First-principles data

orthorhombic CoZnGe in Amm2; vdW-DF; near-Fermi-level density of states (DOS, window half-width ≈ 0.4 eV): 0.579 states/eV per atom
tetragonal MgCdTe$_{2}$ in P4/mmm, 1 + 1 superlattice; DFT (LDA); near-Fermi-level density of states (DOS, window half-width ≈ 0.4 eV): 0.319 states/eV per atom
trigonal Nb$_{2}$Ir$_{3}$Ru$_{3}$ in P-3m1, 2 + 2 superlattice; HISS+SOC; near-Fermi-level density of states (DOS, window half-width ≈ 0.4 eV): 0.595 states/eV per atom
trigonal Ni$_{4}$BC in P-3m1, 2 + 2 superlattice; DFT (r2SCAN); near-Fermi-level density of states (DOS, window half-width ≈ 0.4 eV): 0.445 states/eV per atom
monoclinic Pd$_{6}$CuAuIn$_{2}$ in C2, 1 + 1 superlattice; DFT (LDA); near-Fermi-level density of states (DOS, window half-width ≈ 0.4 eV): 0.423 states/eV per atom
triclinic Ni$_{2}$AlSiGe$_{2}$ in P1; DFT (LDA); near-Fermi-level density of states (DOS, window half-width ≈ 0.4 eV): 0.254 states/eV per atom
Ti4MnCr in Cmme, 2 + 2 superlattice; r²SCAN+SOC; near-Fermi-level density of states (DOS, window half-width ≈ 0.4 eV): 1.064 states/eV per atom; largest atomic spin magnetic moment: 2.529 μB; maximum on-site orbital magnetic moment (absolute value): 0.014 μB
orthorhombic Co$_{2}$NiCuAl$_{4}$ in Pmm2; hybrid DFT (HSE06); near-Fermi-level density of states (DOS, window half-width ≈ 0.4 eV): 0.203 states/eV per atom
hexagonal Cu$_{2}$SnBi in P-6m2; MGGAC; near-Fermi-level density of states (DOS, window half-width ≈ 0.4 eV): 0.370 states/eV per atom
orthorhombic MoCrNi in Imma; r²SCAN-L; near-Fermi-level density of states (DOS, window half-width ≈ 0.4 eV): 1.182 states/eV per atom
orthorhombic CoAgPtNiAl$_{4}$ in Pmm2, 2 + 2 superlattice; optB88-vdW; near-Fermi-level density of states (DOS, window half-width ≈ 0.4 eV): 0.400 states/eV per atom
hexagonal MnB$_{2}$ in P6/mmm; BEEF-vdW (remark: not the ground state); near-Fermi-level density of states (DOS, window half-width ≈ 0.4 eV): 0.373 states/eV per atom; spin polarization near E$_{F}$: -0.40 %; largest atomic spin magnetic moment: 1.853 μB; magnetocrystalline anisotropy energy (positive for an easy axis): -0.102 meV/atom; uniaxial magnetocrystalline anisotropy constant K$_{u}$ (positive for easy axis): -2.159 MJ/m³; m$_{L}$ (most magnetic element): 0.003 μB; vs lab value: ordered moment 2.6 μB (for Mn, 77 K)
monoclinic CuAuS$_{2}$F$_{2}$ in P2/c, 2 + 2 superlattice; rVV10; near-Fermi-level density of states (DOS, window half-width ≈ 0.4 eV): 0.396 states/eV per atom
rhombohedral Hf$_{3}$Zr$_{3}$PtPd in R-3, 2 + 2 superlattice; DFT-PBEsol; near-Fermi-level density of states (DOS, window half-width ≈ 0.4 eV): 1.050 states/eV per atom
tetragonal W$_{8}$CoNi in P4/m, 1 + 1 superlattice; DFT (r2SCAN); near-Fermi-level density of states (DOS, window half-width ≈ 0.4 eV): 0.742 states/eV per atom; spin polarization near E$_{F}$: 2.49 %; largest atomic spin magnetic moment: 1.751 μB
tetragonal MnCu$_{4}$ZnInGa in P4mm, 2 + 2 superlattice; EV93; near-Fermi-level density of states (DOS, window half-width ≈ 0.4 eV): 0.346 states/eV per atom; spin polarization near E$_{F}$: -21.83 %; largest atomic spin magnetic moment: 3.536 μB